Task: estimate the DFT (r2SCAN) result for Zr4Ru5Al [P4/mmm].
Answer: reflectance (450 nm) 51 %, reflectance (550 nm) 49 %, reflectance (633 nm) 49 % and reflectance (650 nm) 50 %

Task: estimate the DFT (r2SCAN) result for Mn2Zn [I4/mmm].
Answer: reflectance (450 nm) 46 %, reflectance (550 nm) 54 %, reflectance (633 nm) 54 % and reflectance (650 nm) 55 %

Q: What does DFT (r2SCAN) give for Nb$_{3}$SiB [Cmcm]?
A: The reflectance (450 nm) is 48 %, the reflectance (550 nm) is 50 %, the reflectance (633 nm) is 52 % and the reflectance (650 nm) is 52 %.

Q: What does DFT (r2SCAN) give for In$_{5}$Sn$_{6}$ [C2/m]?
A: The reflectance (450 nm) is 81 %, the reflectance (550 nm) is 80 %, the reflectance (633 nm) is 80 % and the reflectance (650 nm) is 80 %.

Task: estimate the DFT (r2SCAN) result for YAg6In6 [Immm].
Answer: reflectance (450 nm) 69 %, reflectance (550 nm) 68 %, reflectance (633 nm) 69 % and reflectance (650 nm) 68 %

Task: estimate the DFT (r2SCAN) result for LaHf2CuP4 [Cmcm].
Answer: reflectance (450 nm) 51 %, reflectance (550 nm) 49 %, reflectance (633 nm) 48 % and reflectance (650 nm) 48 %

Q: What does DFT (r2SCAN) give for IrCuZn2 [Cmmm]?
A: The reflectance (450 nm) is 48 %, the reflectance (550 nm) is 52 %, the reflectance (633 nm) is 56 % and the reflectance (650 nm) is 56 %.

Task: estimate the DFT (r2SCAN) result for TbCo2Si2 [I4/mmm].
Answer: reflectance (450 nm) 42 %, reflectance (550 nm) 42 %, reflectance (633 nm) 48 % and reflectance (650 nm) 49 %

Q: What does DFT (r2SCAN) give for Pd3Cu4Au2 [C2/m]?
A: The reflectance (450 nm) is 55 %, the reflectance (550 nm) is 60 %, the reflectance (633 nm) is 64 % and the reflectance (650 nm) is 64 %.

Q: What does DFT (r2SCAN) give for LaPd$_{4}$CuGa$_{2}$ [R$\bar{3}$m]?
A: The reflectance (450 nm) is 47 %, the reflectance (550 nm) is 55 %, the reflectance (633 nm) is 64 % and the reflectance (650 nm) is 65 %.

Task: estimate the DFT (r2SCAN) result for zirconium trialuminide [Pmmn].
Answer: reflectance (450 nm) 57 %, reflectance (550 nm) 53 %, reflectance (633 nm) 52 % and reflectance (650 nm) 53 %

Task: estimate the DFT (r2SCAN) result for Ca2Pd3InGe4 [P-4m2].
Answer: reflectance (450 nm) 36 %, reflectance (550 nm) 47 %, reflectance (633 nm) 59 % and reflectance (650 nm) 61 %